formula	space group	case	theory	remark	local p-channel spin population (PAW-sphere projection) [electrons]
monoclinic ZrO2	-	cobalt substitutional on zirconium, charge +2, spin 5/2, about C1 symmetry, nucleus: O with 1 Co at 1.99 Å and 3 Zr at 2.22 to 2.67 Å, 1.99 Å from the atom with the most spin	HSE06	a lower, rearranged state exists; the ground state is unsure	0.076
corundum (Al2O3)	-	ruthenium substitutional on aluminum, charge -2, spin 1/2, about C1 symmetry, nucleus: O with 4 Al at 1.84 to 2.02 Å, 4.77 Å from the atom with the most spin	HSE06	this charge is never the stable one	0.003
monoclinic HfO2	P21/c, #14	titanium substitutional on hafnium paired with a scandium substitutional on hafnium, charge 0, spin 1/2, about C1 symmetry, nucleus: O with 2 Hf at 2.04 to 2.05 Å and 1 Sc at 2.12 Å, 2.7 Å from the atom with the most spin	HSE06	a lower, rearranged state exists	0.046
wurtzite AlN	P63mc	Mg on Al's site next to Zn on Al's site, charge +1, spin 3/2, about C1 symmetry, nucleus: N with 3 Al at 1.88 to 1.92 Å and 1 Zn at 2.02 Å, 6.11 Å from the atom with the most spin	HSE06	the ground state is unsure	0.290
magnesium oxide MgO	-	lithium substitutional on magnesium paired with a lithium substitutional on magnesium, charge 0, spin 1, about D2h symmetry, nucleus: O with 5 Mg at 2.07 to 2.10 Å and 1 Li at 2.12 Å, 3.04 Å from the atom with the most spin, mean of 4 alike	HSE06	HSE06, which gave the structure, may spread the hole too far	0.046